Simulation summary

Within PET-OMat-S (machine-learned potential), tetragonal Mg₂CdHgTe₄ in I4̄ (-3% biaxial strain parallel to (001)) is found to have an energy relative to the unstrained cell of 7.574 meV/atom and a mean in-plane stress, positive in tension of -1.200 GPa.

Within PET-MAD-S 1.6+D3(BJ) (machine-learned potential), Al2NP in R3m (+0.8% biaxial strain in the (10-10) plane) is found to have an energy relative to the unstrained cell of 1.655 meV/atom and a mean in-plane stress, positive in tension of 2.181 GPa.

Within DFT (PBEsol), La2YScO6 in P-6m2 (-3% uniaxial strain along [0001], other dimensions held) is found to have an energy relative to the unstrained cell of 19.32 meV/atom and a uniaxial stress, positive in tension of -10.67 GPa.

Within hybrid DFT (HSE06), cubic MoPt₃ in Pm3̄m (-0.75% biaxial strain parallel to (001)) (remark: doubtful) is found to have an energy relative to the unstrained cell of 1.554 meV/atom and a mean in-plane stress, positive in tension of -2.440 GPa.

Within PET-OMat-S (machine-learned potential), orthorhombic PuRuB₄ in Cmmm (under uniaxial strain of +3% in the [010] direction) (remark: not the ground state) is found to have an energy relative to the unstrained cell of 11.10 meV/atom and a uniaxial stress, positive in tension of 11.48 GPa.

monoclinic ZrTeSe₄ in C2/m (+1.5% biaxial strain parallel to (100)) was studied in PET-OMat-S+D3(BJ) (machine-learned potential), where its energy relative to the unstrained cell equals 3.758 meV/atom and its mean in-plane stress, positive in tension equals 1.524 GPa.

Within GFN1-xTB (tight binding), L12 Ni₃Si (-2% biaxial strain parallel to (110)) is found to have an energy relative to the unstrained cell of 1.869 meV/atom and a mean in-plane stress, positive in tension of -1.403 GPa.

trigonal Pb₃Mg₃SSe₅ in P3m1 ([0001]–[11̄00] shear strain: +4.5%) was studied in DFT (r2SCAN), where its energy relative to the unstrained cell equals 6.428 meV/atom and its shear stress equals 1.889 GPa.

orthorhombic LaPdSi₂ in Cmcm (under biaxial strain of +2.25% in the (001) plane, other dimensions fixed) was studied in DFT (r2SCAN) (remark: doubtful), where its energy relative to the unstrained cell equals 14.61 meV/atom.

Within MACE-MPA-0+D3(BJ) (machine-learned potential), YScN2 in C2 (-1% biaxial strain in the (010) plane) is found to have an energy relative to the unstrained cell of 3.544 meV/atom and a mean in-plane stress, positive in tension of -4.466 GPa.

Within GFN1-xTB (tight binding), tetragonal InAlP₂ in P4̄m2 (under uniaxial strain of +1% in the [001] direction) is found to have an energy relative to the unstrained cell of 0.379 meV/atom and a uniaxial stress, positive in tension of 0.511 GPa.

orthorhombic GaAlPAs in Pmm2 (-3% biaxial strain parallel to (001)) was studied in DFT (LDA), where its energy relative to the unstrained cell equals 16.04 meV/atom and its mean in-plane stress, positive in tension equals -4.162 GPa.

Within r2SCAN0, wurtzite ZnPo (+3% biaxial strain parallel to (0001)) is found to have an energy relative to the unstrained cell of 17.09 meV/atom and a mean in-plane stress, positive in tension of 2.931 GPa.

Within PET-OMAD-S (machine-learned potential), Rb2CdGeSe4 in I-4 (+4.5% shear strain between [100] and [001]) is found to have an energy relative to the unstrained cell of 1.417 meV/atom and a shear stress of 0.319 GPa.

Within DFT (r2SCAN), rhombohedral Fe₃CoSi₄ in R3 (under biaxial strain of +3.6% in the (0001) plane, other dimensions fixed) (remark: doubtful) is found to have an energy relative to the unstrained cell of 40.31 meV/atom and a mean in-plane stress, positive in tension of 14.99 GPa.

monoclinic Cr₄Mo₃ in C2/m (+2.25% biaxial strain parallel to (001)) was studied in PET-OMat-S (machine-learned potential), where its energy relative to the unstrained cell equals 16.48 meV/atom and its mean in-plane stress, positive in tension equals 8.474 GPa.

Pt7Cu in Fm-3m (+3% biaxial strain in the (001) plane, other dimensions held) was studied in MEAM (force field), where its energy relative to the unstrained cell equals 41.59 meV/atom and its mean in-plane stress, positive in tension equals 13.83 GPa.

tetragonal Ta₅W₃ in P4/mmm (under uniaxial strain of -2.4% in the [001] direction) was studied in EAM (force field), where its energy relative to the unstrained cell equals 6.240 meV/atom and its uniaxial stress, positive in tension equals -4.786 GPa.

Within PET-OMAD-S (machine-learned potential), orthorhombic NbNi₂Al₈ in Immm (+4.5% biaxial strain parallel to (100)) is found to have an energy relative to the unstrained cell of 29.67 meV/atom and a mean in-plane stress, positive in tension of 6.617 GPa.

InAlAs2 in P3m1 (-1% biaxial strain in the (11-20) plane) was studied in DFT (PBEsol), where its energy relative to the unstrained cell equals 1.968 meV/atom and its mean in-plane stress, positive in tension equals -1.224 GPa.

Within hybrid DFT (HSE06), hexagonal UPt₂Sn in P6₃/mmc (+0.8% biaxial strain parallel to (0001)) (remark: doubtful) is found to have an energy relative to the unstrained cell of 0.752 meV/atom and a mean in-plane stress, positive in tension of 1.034 GPa.

Within DFT (r2SCAN), monoclinic Hf₂TiPd₄P₄ in Pm (under uniaxial strain of -2.25% in the [001] direction) is found to have an energy relative to the unstrained cell of 5.787 meV/atom and a uniaxial stress, positive in tension of -5.117 GPa.

tetragonal RbKCdO₂ in I4mm (under biaxial strain of +3% in the (001) plane, other dimensions fixed) was studied in mBEEF, where its energy relative to the unstrained cell equals 5.686 meV/atom and its mean in-plane stress, positive in tension equals 1.331 GPa.

Cu2ZnSnS4 in I-42m (+0.75% uniaxial strain along [110]) was studied in BEEF-vdW, where its energy relative to the unstrained cell equals 0.255 meV/atom and its uniaxial stress, positive in tension equals 0.578 GPa.